DFT results

Calculations on InTe (indium monotelluride) (C2/m) (under biaxial strain of -0.75% in the (001) plane) with PBE+D3(BJ) yield an a of 12.29 Å, a length of lattice vector b of 4.423 Å, a lattice constant c of 4.779 Å, a mass per unit volume of 6.596 g/cm^3, a mean nearest-neighbor separation of 2.871 Å and a distance from tellurium to the closest atom in its first coordination shell of 2.901 Å. When unstrained InTe (tetragonal, I4/mcm) is measured, the density is 6.29 g/cm³. Calculations on Ag1 Al1 Co1 (I4mm) ([001] axis strained uniaxially by -1.6%) with PBE yield an a of 2.940 Å, a lattice constant c of 9.675 Å, a mass per unit volume of 7.698 g/cm^3, a mean nearest-neighbor separation of 2.516 Å, a distance from aluminum to the closest atom in its first coordination shell of 2.398 Å and a maximum first-shell bond length around aluminum of 2.398 Å. With PBEsol, we obtain for ordered Si1.5Ge0.5C (P3m1) an a of 3.063 Å, a lattice constant c of 19.19 Å, a mass per unit volume of 3.852 g/cm^3 and a mean nearest-neighbor separation of 2.052 Å. With PBE, we obtain for TiW (Pm-3m) (+1.2% uniaxial strain along [111]) an a of 3.182 Å, a mass per unit volume of 11.95 g/cm^3, a mean nearest-neighbor separation of 2.745 Å, a distance from tungsten to the closest atom in its first coordination shell of 2.745 Å, a maximum first-shell bond length around tungsten of 2.785 Å and an average strain perpendicular to the loading direction of -0.434 %. Calculations on Ge2 Pd1 Pt3 Si2 (Pm) ([001] axis strained uniaxially by +0.8%) with r²SCAN yield an a of 5.686 Å, a length of lattice vector b of 3.615 Å, a lattice constant c of 6.139 Å, a mass per unit volume of 11.76 g/cm^3, a mean nearest-neighbor separation of 2.436 Å and a distance from germanium to the closest atom in its first coordination shell of 2.485 Å. Calculations on Ge2 Li2 Mn2 O7 (Ama2) with PBE+U yield an a of 14.40 Å, a length of lattice vector b of 9.753 Å and a lattice constant c of 5.418 Å. Calculations on Cs1 La1 S2 (R-3m) (under biaxial strain of +1% in the (0001) plane) with PBEsol yield an a of 4.326 Å, a lattice constant c of 23.60 Å, a mass per unit volume of 4.376 g/cm^3, a mean nearest-neighbor separation of 3.051 Å, a distance from cesium to the closest atom in its first coordination shell of 3.504 Å and a maximum first-shell bond length around cesium of 3.504 Å. Experiment gives unstrained Cs1 La1 S2 (α-NaFeO2 type, R-3m) a = 4.306, c = 24.08 Å (X-ray diffraction). Calculations on GeBi2Sb2I2 (R-3m) (-1.6% biaxial strain in the (0001) plane) with rev-vdW-DF2 yield an a of 4.304 Å, a lattice constant c of 43.09 Å, a mass per unit volume of 7.118 g/cm^3, a mean nearest-neighbor separation of 3.086 Å, a distance from germanium to the closest atom in its first coordination shell of 2.969 Å and a maximum first-shell bond length around germanium of 2.969 Å. Calculations on Pd3 Ru1 Si8 (C2/m) (at 4.5 GPa) with PBEsol yield an a of 13.32 Å, a length of lattice vector b of 4.020 Å, a lattice constant c of 6.884 Å, a mass per unit volume of 5.919 g/cm^3, a mean nearest-neighbor separation of 2.419 Å and a mean Pd-site bond distance (CN = 8) of 2.462 Å. Calculations on H1 I1 Li6 S2 (C2) (under biaxial strain of +1.5% in the (001) plane) with PBEsol yield an a of 6.763 Å, a length of lattice vector b of 6.124 Å, a lattice constant c of 8.912 Å, a mass per unit volume of 2.116 g/cm^3, a mean nearest-neighbor separation of 2.221 Å and a distance from hydrogen to the closest atom in its first coordination shell of 1.849 Å. Calculations on Cd1 Mg1 O6 Sn2 (R3) with PBE yield an a of 5.455 Å, a lattice constant c of 14.65 Å, a mass per unit volume of 6.205 g/cm^3, a mean nearest-neighbor separation of 2.094 Å, a distance from oxygen to the closest atom in its first coordination shell of 2.069 Å and a maximum first-shell bond length around oxygen of 2.233 Å. With PBE, we obtain for α-gallium phosphate (under biaxial strain of +1% in the (0001) plane) an a of 5.060 Å, a lattice constant c of 11.20 Å, a mass per unit volume of 3.304 g/cm^3, a mean nearest-neighbor separation of 1.596 Å, a distance from gallium to the closest atom in its first coordination shell of 1.841 Å and a maximum first-shell bond length around gallium of 1.847 Å. Experimentally, unstrained GaPO4 (P3121) has a = 4.92 Å (powder, X-ray diffraction). Experimentally, unstrained GaPO4 (trigonal (quartz form), P3121) has a density of 3.54 g/cm³ (X-ray density).